Calculated properties

SrZrP2O8 [C2/m] / PBEsol / formation energy from the elements -2.89 eV atom⁻¹
Zr8Co2NiPt [P422] / r2SCAN / formation energy from the elements -0.37 eV atom⁻¹
Heusler TaRu2Al / PET-OMAD-S (machine-learned potential) / formation energy from the elements -0.71 eV atom⁻¹
BaSnSSe [Pmm2] / MS2 (remark: doubtful: it includes the strain energy of another functional's geometry) / formation energy from the elements -1.29 eV atom⁻¹
Zr2ZnGa3 [R-3m] / r2SCAN / formation energy from the elements -0.56 eV atom⁻¹
La2Rh3Al [R-3m] / PET-OMat-S (machine-learned potential) / formation energy from the elements -0.84 eV atom⁻¹
CaNbSbO6 [Cm] / MACE-MPA-0+D3(BJ) (machine-learned potential) / formation energy from the elements -2.48 eV atom⁻¹
Co2CuAl3 [Cmmm] / r2SCAN / formation energy from the elements -0.42 eV atom⁻¹
Zr5TaAu2 [P-4m2] / BEEF-vdW / formation energy from the elements -0.24 eV atom⁻¹
TaTiMoRh [P4mm] / r2SCAN / formation energy from the elements -0.48 eV atom⁻¹
Cd4S3Te [Cm] / r²SCAN+rVV10 / formation energy from the elements -0.72 eV atom⁻¹
PdPtTe2O6 [P-1] / r²SCAN+rVV10 / formation energy from the elements -0.81 eV atom⁻¹
PdGa7 [Fm-3m] / PET-OMAD-S (machine-learned potential) / formation energy from the elements -0.07 eV atom⁻¹
NbNi5 [F-43m] / r2SCAN / formation energy from the elements -0.18 eV atom⁻¹
TaNb3AsSb3 [Pmm2] / LAK (remark: doubtful: it includes the strain energy of another functional's geometry) / formation energy from the elements -0.19 eV atom⁻¹
Ba6ZrSe8 [Fm-3m] / r2SCAN / formation energy from the elements -2.21 eV atom⁻¹